Computed values

## B-covered Ru(101̄5) surface (atomic B adlayer), 1.35 nm² cell
r²SCAN+rVV10//rev-vdW-DF2 results
remark: the surface itself rearranges
mean reaction energy per adsorbate for forming the adlayer from BH₃(g) and H₂(g), at 5.9 nm⁻²: -1.79 eV
mean reaction energy per adsorbate for forming the adlayer from BH₃(g) and H₂(g), at 8.9 nm⁻²: -1.78 eV
mean reaction energy per adsorbate for forming the adlayer from BH₃(g) and H₂(g), at 11.8 nm⁻²: -1.74 eV
mean reaction energy per adsorbate for forming the adlayer from BH₃(g) and H₂(g), at 14.8 nm⁻²: -1.62 eV
mean reaction energy per adsorbate for forming the adlayer from BH₃(g) and H₂(g), at 23.6 nm⁻²: -1.43 eV

## an adlayer of TiCp on N/Ti-terminated TiN(100), 1.34 nm² cell
r²SCAN+rVV10//rev-vdW-DF2 results
remark: not checked against measurements; may be too high, as it was run without spin
mean reaction energy per adsorbate for forming the adlayer from Ti(s), CH₄(g) and H₂(g), at 2.2 nm⁻²: 4.86 eV

## atomic C adlayer on Al-terminated Al₃Ti(110), 1.4 nm² cell
RPBE//rev-vdW-DF2 results
remark: not checked against measurements; the surface itself rearranges; at best metastable in rev-vdW-DF2; lies above a mixture of thinner and denser layers in rev-vdW-DF2
mean reaction energy per adsorbate for forming the adlayer from CH₄(g) and H₂(g), at 6.4 nm⁻²: 2.37 eV

## (100) facet of δ-Ni₂Si (b < a < c setting), Ni-terminated, with adsorbed OH, 1.05 nm² cell
optB88-vdW//rev-vdW-DF2 results
remark: not checked against measurements; the surface itself rearranges
mean reaction energy per adsorbate for forming the adlayer from H₂O(g) and H₂(g), at 7.6 nm⁻²: -0.59 eV
mean reaction energy per adsorbate for forming the adlayer from H₂O(g) and H₂(g), at 9.6 nm⁻²: -0.52 eV
mean reaction energy per adsorbate for forming the adlayer from H₂O(g) and H₂(g), at 11.5 nm⁻²: -0.47 eV
mean reaction energy per adsorbate for forming the adlayer from H₂O(g) and H₂(g), at 13.4 nm⁻²: -0.28 eV